Simulation summary

formula & symmetry & theory & hole effective mass (harmonic mean over directions) [m0] \\
\hline
B3LiS5 & P1 & DFT-r2SCAN & 1.502 \\